First-principles data

formula	symmetry	case	theory	remark	strain perpendicular to the (0001) plane [%]
HfZr2S6	#164	under biaxial strain of -3% in the (0001) plane	DFT (PBEsol)	-	7.750
Ga3N2Sb	#156	under biaxial strain of +2.25% in the (0001) plane	r2SCAN+rVV10	-	-1.061
ordered CdS0.2Se0.4Te0.4	#160	under biaxial strain of -1.5% in the (0001) plane	DFT (PBE)	-	1.226
calcite LuBO3	#167	under biaxial strain of -2% in the (0001) plane	DFT (r2SCAN)	-	2.566
ordered GaP0.5As0.5	#156	under biaxial strain of -3% in the (0001) plane	DFT (PBEsol)	-	1.234
Pt3SSe5	P3m1	+2% biaxial strain in the (0001) plane	PBE+D3(BJ)	-	-2.700
Ge2SbGaTe5	#156	under biaxial strain of +2.4% in the (0001) plane	rev-vdW-DF2	-	-2.909
BiSb7Te12	#160	under biaxial strain of +2% in the (0001) plane	PBE+D3(BJ)	-	-2.141
ordered AlAs0.5Sb0.5	#160	under biaxial strain of +1% in the (0001) plane	DFT (PBEsol)	-	-0.543
Na3Cl2Br	#187	under biaxial strain of +1.5% in the (0001) plane	DFT (PBEsol)	-	-0.610
Sr2NCl	#166	under biaxial strain of -4.5% in the (0001) plane	DFT (PBE)	-	2.604
Sn3Ge6Si	R3m	+1% biaxial strain in the (0001) plane	DFT (PBEsol)	-	-0.450
LaLuO3	#156	under biaxial strain of +1% in the (0001) plane	DFT (PBEsol)	-	-1.202
Ti3C2Si	#194	under biaxial strain of -0.8% in the (0001) plane	DFT (PBE)	-	0.454
NbWMo2Se8	#156	under biaxial strain of -1% in the (0001) plane	PBE+D3(BJ)	-	0.351
ordered GaTe0.25Se0.25S0.5	#156	under biaxial strain of -3% in the (0001) plane	PBE+D3(BJ)	-	1.659
ordered MoS1.5Te0.5	#156	under biaxial strain of -1.5% in the (0001) plane	r2SCAN+D3(BJ)	-	0.596
ordered InSe0.5S0.5	#164	under biaxial strain of +1% in the (0001) plane	PBE+D3(BJ)	-	-0.701
Cs2NaCoF6	#166	under biaxial strain of -0.5% in the (0001) plane	DFT (PBEsol)	-	0.368
ordered Cd0.5Zn0.5S0.75Se0.25	#156	under biaxial strain of +1% in the (0001) plane	DFT (PBEsol)	-	-0.741
Sc2H3P3O9	#176	under biaxial strain of -0.75% in the (0001) plane	DFT (PBE)	-	0.161
1T-TiS2	P-3m1	+2% biaxial strain in the (0001) plane	r2SCAN+rVV10	-	-0.974
IrPtO4	P-3m1	+0.8% biaxial strain in the (0001) plane	PBE+D3(BJ)	-	-0.889
Ta2NbV3N6	#174	under biaxial strain of +2% in the (0001) plane	DFT (r2SCAN)	-	-0.838
ordered InP0.25As0.5Sb0.25	#160	under biaxial strain of +3% in the (0001) plane	DFT (PBEsol)	-	-1.855
Zr2AgC	#194	under biaxial strain of +1% in the (0001) plane	DFT (PBEsol)	-	-0.806
HfZr	P-6m2	+1.5% biaxial strain in the (0001) plane	DFT (PBEsol)	-	-1.149
W2MoN3	#146	under biaxial strain of -1.6% in the (0001) plane	DFT (PBEsol)	-	1.195
hexagonal La2O3	P-3m1	-0.5% biaxial strain in the (0001) plane	DFT (PBE)	-	0.603
TiVO3	#148	under biaxial strain of -2% in the (0001) plane	DFT (PBE)	not the ground state	2.084
ZnS	#156	under biaxial strain of -2.4% in the (0001) plane	DFT (PBE)	-	1.465
Ti4In2CO	#164	under biaxial strain of -1% in the (0001) plane	DFT (PBEsol)	-	0.751